First-principles data

- trigonal LaScAl2O6 (No. 164): DFT-PBE hole mass (harmonic mean over directions) 1.748 m_e
- monoclinic YSc2Al3N6 (No. 12), -2% (001) biaxial strain: DFT (r2SCAN) hole mass (harmonic mean over directions) 0.462 m_e
- In5GaTe2Se4, free-standing 2D crystal, both in-plane lattice constants changed by -3%: DFT-PBEsol hole mass (harmonic mean over directions) 0.215 m_e, energy relative to the unstrained cell 15.82 meV/atom, mean in-plane stress, positive in tension -2.341 N/m
- hexagonal KZnAs (No. 194): DFT-PBEsol hole mass (harmonic mean over directions) 0.080 m_e
- monoclinic AlB2N3 (No. 12): DFT (LDA) (remark: doubtful) hole mass (harmonic mean over directions) 1.027 m_e
- ZrCoBi (F-43m): DFT (LDA) hole mass (harmonic mean over directions) 1.159 m_e
- tetragonal ordered Sn0.5Ge0.5O2 (No. 88): DFT-PBEsol (remark: doubtful) hole mass (harmonic mean over directions) 6.788 m_e
- orthorhombic BaCa2Ti3O9 (No. 65): TPSS (remark: doubtful) hole mass (harmonic mean over directions) 1.158 m_e
- HfZrGeO6 (P3m1): DFT-PBEsol hole mass (harmonic mean over directions) 0.976 m_e
- rhombohedral MgSn7O8 (No. 160): DFT-PBEsol (remark: doubtful: the gap is so narrow that the bands may be inverted) hole mass (harmonic mean over directions) 3.996 m_e
- hexagonal Ca5As3H (No. 193), +2% equibiaxial strain in (0001), other strain components zero: DFT-PBE hole mass (harmonic mean over directions) 0.208 m_e, energy relative to the unstrained cell 7.837 meV/atom, mean in-plane stress, positive in tension 2.666 GPa
- rhombohedral ordered GaP0.6As0.4 (No. 160): DFT-PBE hole mass (harmonic mean over directions) 0.147 m_e, shear modulus (Hill average) 46.58 GPa, Young's modulus (Hill average) 114.4 GPa, elastic constant C11 139.3 GPa, elastic constant C12 39.19 GPa
- rhombohedral zinc silicon nitride (ZnSiN2) (No. 160): PBE+D3(BJ) hole mass (harmonic mean over directions) 0.647 m_e
- orthorhombic magnesium germanium nitride (No. 33), +1% (001) biaxial strain: DFT-PBEsol hole mass (harmonic mean over directions) 0.552 m_e, energy relative to the unstrained cell 2.286 meV/atom, mean in-plane stress, positive in tension 3.209 GPa
- monoclinic In4Al2P5As (No. 6), fixed In4Ga2P5As cell: DFT-PBE hole mass (harmonic mean over directions) 0.371 m_e
- rhombohedral alane (AlH3) (No. 167), -2.4% equibiaxial strain in (0001), other strain components zero: DFT (r2SCAN) (remark: doubtful) hole mass (harmonic mean over directions) 1.549 m_e
- rhombohedral ScAgSe2 (No. 160): mBJ hole mass (harmonic mean over directions) 0.453 m_e
- pre-perovskite PTO, +2% (001) biaxial strain: DFT-PBEsol hole mass (harmonic mean over directions) 1.117 m_e, energy relative to the unstrained cell 2.465 meV/atom, mean in-plane stress, positive in tension 1.607 GPa
- orthorhombic CsO3Cl (No. 62), +3.6% (001) biaxial strain: DFT-PBEsol hole mass (harmonic mean over directions) 4.391 m_e, energy relative to the unstrained cell 1.184 meV/atom, mean in-plane stress, positive in tension 0.344 GPa
- tetragonal Sn5MgO6 (No. 99), -0.8% (001) biaxial strain: DFT (LDA) (remark: doubtful: the gap is so narrow that the bands may be inverted) hole mass (harmonic mean over directions) 1.439 m_e
- monoclinic ordered Ge0.75Si0.25O2 (No. 5), -1% (001) biaxial strain: DFT-PBEsol hole mass (harmonic mean over directions) 2.664 m_e, energy relative to the unstrained cell 0.577 meV/atom, mean in-plane stress, positive in tension -0.453 GPa
- monoclinic RbMg4ScAs4 (No. 10), +3% equibiaxial strain in (001), other strain components zero: DFT-PBE hole mass (harmonic mean over directions) 0.223 m_e
- NaAgS (I4/mmm): DFT-PBE hole mass (harmonic mean over directions) 1.159 m_e, shear modulus (Hill average) 5.12 GPa, Young's modulus (Hill average) 14.25 GPa, elastic constant C11 29.81 GPa, elastic constant C12 26.03 GPa
- rhombohedral ordered Sc0.5In0.5N (No. 166): vdW-DF-cx hole mass (harmonic mean over directions) 0.424 m_e